Cd₃OsSc₄ (#123); DFT (r2SCAN); theoretical E_gap 0.00 eV
PtH₂I₆ (#15); r2SCAN+rVV10; V_zz(H) 1.30 ×10²¹ V/m²; EFG asymmetry parameter η at the H site 0.01; H NQCC (absolute value) 0.090 MHz; H NQR frequency ν_NQR (highest line) 0.068 MHz